Calculated properties

| compound | system | functional | remark | mean interplanar spacing of cation planes 1 and 2 over both film surfaces, indexed from each surface inwards [Å] | mean interplanar spacing of cation planes 2 and 3 over both film surfaces, indexed from each surface inwards [Å] | mean interplanar spacing of cation planes 3 and 4 over both film surfaces, indexed from each surface inwards [Å] |
|---|---|---|---|---|---|---|
| T-phase (P42/nmc) ZrO2 (110) film with 6 layers of metal ions and vacuum on both sides | indices for (a, b, c) = (3.6, 3.6, 5.2) Å, 2 NH3(ads) per 26 Å² on each side | r2SCAN+rVV10 | not checked against measurements; it may have no barrier to the lower form; only metastable | 2.452 | 2.585 | 2.532 |
| T-phase (P42/nmc) HfO2 (001) film with 6 layers of metal ions and vacuum on both sides | Miller indices based on a 3.6 × 3.6 × 5.2 Å unit cell, replacement of 3 O with 2 N, 1 such per 25 Å² cell on each surface | r2SCAN+rVV10 | not checked against measurements; the film left that phase as it relaxed, and what it became depends on the search | 2.453 | 2.583 | 2.614 |